Simulation summary

| Compound | Symmetry | experiment | Method | Result |
|---|---|---|---|---|
| Mg1 S1 | R3m, #160 | Mg1 S1 (Fm-3m): refractive index 2.271 (at 589 nm, 298 K); Mg1 S1 (rock-salt, Fm-3m): electronic permittivity 5.11 | r2SCAN shifted to the HSE06 gap | long-wavelength index of refraction 1.97; optical dielectric constant 3.87; refractive index at 589 nm 2.02; birefringence in the long-wavelength limit 0.005; Δn at 589 nm 0.006; constringence 25 |
| C$_{16}$H$_{11}$Cl$_2$CuN$_3$O$_2$ | P$\bar{1}$, #2 | - | r2SCAN+rVV10 shifted to the HSE06 gap | long-wavelength index of refraction 1.82; optical dielectric constant 3.31; refractive index at 589 nm 1.87; birefringence in the long-wavelength limit 0.365; Δn at 589 nm 0.409; constringence 21 |
| Ce1 Cs2 La1 S4 | P$\bar{3}$m1, #164 | - | r2SCAN+rVV10 shifted to the HSE06 gap | long-wavelength index of refraction 2.00; optical dielectric constant 4.00; refractive index at 589 nm 2.05; birefringence in the long-wavelength limit 0.062; Δn at 589 nm 0.073; constringence 25 |
| Bi1 K1 Mg1 | P4/nmm, #129 | - | r2SCAN shifted to the HSE06 gap+SOC | long-wavelength index of refraction 3.08; optical dielectric constant 9.50; refractive index at 589 nm 3.59; birefringence in the long-wavelength limit 0.176; Δn at 589 nm 0.177; direct-transition absorption onset at α = 1 × 10⁴ cm⁻¹ 0.69 eV |
| K1 O6 U1 W1 | Imma, #74 | - | r2SCAN+U shifted to the HSE06 gap | long-wavelength index of refraction 2.02; optical dielectric constant 4.09; refractive index at 589 nm 2.10; birefringence in the long-wavelength limit 0.024; Δn at 589 nm 0.022; direct-transition absorption onset at α = 1 × 10⁴ cm⁻¹ 4.09 eV |
| Cu1 Li1 O4 Pd1 | Imma, #74 | - | r2SCAN shifted to the HSE06 gap | long-wavelength index of refraction 2.51; optical dielectric constant 6.29; refractive index at 589 nm 2.71; birefringence in the long-wavelength limit 0.054; Δn at 589 nm 0.019; direct-transition absorption onset at α = 1 × 10⁴ cm⁻¹ 2.56 eV |
| NdYCl3 | C2/m | - | r2SCAN+rVV10 shifted to the HSE06 gap | long-wavelength index of refraction 2.76; optical dielectric constant 7.64; refractive index at 589 nm 2.08; birefringence in the long-wavelength limit 0.342; Δn at 589 nm 1.068; direct-transition absorption onset at α = 1 × 10⁴ cm⁻¹ 1.23 eV |
| C2 Cu1 O6 Rb1 | R$\bar{3}$, #148 | - | r2SCAN shifted to the HSE06 gap | long-wavelength index of refraction 2.19; optical dielectric constant 4.79; refractive index at 589 nm 4.27; birefringence in the long-wavelength limit 0.571; Δn at 589 nm 2.050; direct-transition absorption onset at α = 1 × 10⁴ cm⁻¹ 2.08 eV |